First-principles data

Formula; Case; Theory; Remark; IR intensity per cell from the dynamic dipole normal to the surface [km/mol]
α-cristobalite SiO2(101) with 4.9 single silanols per nm²; band of the antisymmetric C-H stretch of CH2 bonded to C and N (one mode per cell) at the reacting site after the step O-H* + Hf(NEt2)4 → O-Hf(NEt2)3* + HNEt2, 1.6 nm² cell; r²SCAN+rVV10; "not checked against measurements; the product may have lower forms"; 0.0